- TiNb2Si6 (C222): r2SCAN meta-GGA heat of formation -0.54 eV/atom
- ordered Ta0.75Nb0.25S2 (Immm): PET-OMAD-S (machine-learned potential) heat of formation -0.97 eV/atom
- ordered Zr0.625Ti0.375Se (Cm): r2SCAN meta-GGA heat of formation -1.38 eV/atom
- Mg2Au3Ag3 (Immm): optB88-vdW (remark: doubtful: it includes the strain energy of another functional's geometry) heat of formation -0.29 eV/atom